Calculated properties

Calculations on the point defect H$_\text{i}$[0] in Sc$_2$PAs in P4/mmm (32-atom cell) with HSE06 yield a density of states within about 0.4 eV of the Fermi level of 0.110 states/eV per atom.
With PET-OMat-S (machine-learned potential), we obtain for intermetallic La$_2$Pt$_3$NiIn$_2$ in P3m1 an elastic constant C44 of 30.74 GPa, a Poisson's ratio (Hill average) of 0.351, a longitudinal speed of sound in a polycrystal of 3.372 km/s, a transverse speed of sound in a polycrystal of 1.615 km/s and an elastic Debye temperature of 193.4 K.
With SevenNet-0 (machine-learned potential), we obtain for bismuth indium oxide (BiInO$_3$) in Pnma a formation energy of -1.41 eV/atom.
Calculations on a (100) slab of zirconium platinum silicide (Zr$_2$PtSi$_2$) in P4/mbm (12.7 Å film) with r2SCAN yield a surface energy of 1.97 J/m2.
Calculations on the point defect Cd$_\text{Al}$ (next to 6 Al, 6 Cu and 2 Ni) in intermetallic Ir$_2$NiCu$_2$Al$_5$ in Amm2 (1 in 20) with PBEsol yield a density of states within about 0.4 eV of the Fermi level of 0.278 states/eV per atom.
With HSEsol, we obtain for tin mercury sulfide (SnHgS$_2$) in P-3m1 a computed smallest direct gap of 1.034 eV.
Calculations on titanium molybdenum nitride (Ti$_5$MoN$_6$) in I4/mmm with PBEsol yield a volume of 11.4 Å³/atom.
Calculations on the (11-20) surface of Hf4SbAsP2 in P-6m2 (5.6 Å film) with r2SCAN yield a surface energy of 1.67 J/m2.
With r2SCAN, we obtain for Cs2BiF6 in P-3m1 a formation energy of -2.64 eV/atom.
With HSE06, we obtain for the (001) surface plane of monoclinic IrK2Cl2Br4 in #12 (11.7 Å film) (remark: doubtful) an electron affinity of 5.75 eV.
Calculations on a (001) slab of Sc$_2$Ti$_2$CBi$_2$ in I4/mmm (7.4 Å film) with r2SCAN yield a mean distance to the nearest neighbour of 2.405 Å, a distance between the film's outermost nuclei of 4.563 Å and a shortest distance between two atoms of 2.136 Å.
With WC, we obtain for a (11-20) slab of barium yttrium platinum phosphide (BaYPt$_2$P$_2$) in P-3m1 (4.1 Å film) (remark: doubtful) a density of states within about 0.2 eV of the Fermi level of 0.406 states/eV per atom.
With r2SCAN, we obtain for intermetallic Y$_5$Ir$_2$Ga in Fmmm a lattice constant a of 10.86 Å, a lattice constant b of 10.87 Å and a lattice constant c of 13.32 Å.
Calculations on the (0001) surface of Ti2TaMo2 in R-3m (9.2 Å film) with SCAN+rVV10 yield a work function of 3.79 eV.
With HSE06, we obtain for the (100) surface of RbK2OsO4 in I-4m2 (6.3 Å film) a net magnetic moment of 0.12 μB/atom.
Calculations on the point defect Ag$_\text{Mg}$ (next to 9 In and 3 Mg) in intermetallic Mg$_4$In$_3$ in P6$_3$/m (1 in 16) with PBEsol (remark: doubtful) yield a substitution energy of 0.12 eV.
Calculations on hafnium titanium selenide (HfTiSe$_4$) in C2/m with r2SCAN+D3(BJ) yield a formation energy of -1.42 eV/atom.
With HSE06, we obtain for HfNi4P2 in P42/mnm a density of states within about 0.4 eV of the Fermi level of 0.476 states/eV per atom.
Calculations on the point defect Bi$_\text{Sb}$ in nickel tin antimonide (Ni$_2$Sn$_2$Sb) in P-1 (1 in 6) with MACE-MPA-0 (machine-learned potential) yield a substitution energy of 0.46 eV.
With N12, we obtain for molybdenum gallium carbide (Mo$_2$GaC) in R3m a computed band gap of 0.00 eV. When Mo2GaC (MAX phase, P63/mmc) is measured, the band gap is 0 eV (a metal, no gap).
With HSE06, we obtain for a (101) slab of tetragonal FeSi$_2$ (4.8 Å film) a density of states within about 0.2 eV of the Fermi level of 0.245 states/eV per atom.
With r2SCAN, we obtain for a (001) surface slab of intermetallic Ag$_2$In (about 12 Å thick ({0001} on the underlying hexagonal axes), with Ga for the outermost In) a work function of 4.40 eV.
With BEEF-vdW, we obtain for the point defect Sn$_\text{Sc}$ in orthorhombic perovskite ScAlO$_3$ (1 in 8) a net spin moment of the cell of 0.998 μB and a largest spin moment on one atom of 0.386 μB.
With r2SCAN, we obtain for a (010) slab of Pt$_3$S$_2$Se$_2$Te$_2$ in Cm (5.8 Å film) a density of states within about 0.2 eV of the Fermi level of 0.351 states/eV per atom.